Compound, Space group, System, Method, Remark, Phonon frequency f_50 at 50% of the accumulated κph [THz], Λph at 50% cumulative κph [nm]
4H-SiC, P63mc, "O on C's site, 4H polytype, hexagonal (h) C site, charge +2, no free-carrier scattering, 1e20 defects/cm³, 300 K, relaxation-time approximation", PBEsol (partly with r²SCAN force constants) + T-matrix and Boltzmann transport, the same calculation in r2SCAN missed its lab check on dopants that give free carriers; the defect's scattering is probably a little low, 3.4, 970
C, Fd-3m, "substitutional Ca dopant, BTE-RTA, T = 300 K, q = -2, n_def = 1e20 cm⁻³, carrier-phonon scattering not included", PBEsol (partly with r²SCAN force constants) + T-matrix and Boltzmann transport, "the same calculation in r2SCAN missed its lab check on dopants that give free carriers; from a small supercell, whose images affect the defect strongly", 10, 180